Calculated properties

r2SCAN+rVV10 shifted to the HSE06 gap gives CeHIBr [P-3m1] a static index of refraction (electronic only) of 1.98, a high-frequency dielectric constant ε∞ of 3.91, a refractive index at 589 nm of 2.02, a Δn (long-wavelength limit) of 0.038, a 589 nm birefringence of 0.044 and a Vd of 36.
r2SCAN+rVV10 predicts that Au2BaAs4 [Fddd] has a formation energy of -0.5 eV atom⁻¹.
r2SCAN+U gives W3O8 [Cmmm] a magnetic moment per atom of 0.2 μB/atom.
r2SCAN+U shifted to the HSE06 gap predicts that RaV2(P2O7)2 [P-1] has an energy at which direct absorption first reaches 1 per micrometre of 3.30 eV, a calculated optical absorption onset relative to Eg of 0.09 eV, an energy at which direct absorption first reaches 10 per micrometre of 5.42 eV, a coefficient of direct absorption for 589 nm light of 0.00 per μm and an ideal solar cell efficiency for a 0.5 μm thick absorber with direct absorption only of 1.7 %.
r2SCAN shifted to the HSE06 gap gives tin(II) phosphate [P21/c] an energy at which direct absorption first reaches 1 per micrometre of 4.69 eV, a calculated optical absorption onset relative to Eg of 0.33 eV, an energy at which direct absorption first reaches 10 per micrometre of 4.89 eV, a coefficient of direct absorption for 589 nm light of 0.00 per μm and an ideal solar cell efficiency for a 0.5 μm thick absorber with direct absorption only of 0.0 %.
HSE06 predicts that K2MnP2S6 [P21/c] has a calculated E_gap of 3.4 eV.
r²SCAN gives ordered Ta0.8Nb0.2Ir [P4/mmm] a bare intraband plasma frequency ħω_p of 7.33 eV, an unscreened plasma energy (minimum over polarisation directions) of 6.84 eV, a solar absorptance at zero transmittance of 38 %, a visible light transmittance of a 10 nm film of 18 %, a bandwidth of hyperbolic dispersion of 0.00 eV and an avg. Im ε_inter for λ from 800 to 2500 nm of 13.
r2SCAN+rVV10 gives Ga2La2Se [R-3m] a first-neighbor distance r(Ga–Ga) of 2.52 Å and a minimum lanthanum–selenium bond distance d_min of 3.08 Å.